Simulation summary

Cs2ThBr6 (space group Fm-3m)
functional: MACE-MPA-0 (machine-learned potential)
K0: 8 GPa

F1 Lu1 O1 (space group R-3m, No. 166), fixed DyOF cell
functional: MACE-MPA-0 (machine-learned potential)
K0: 88 GPa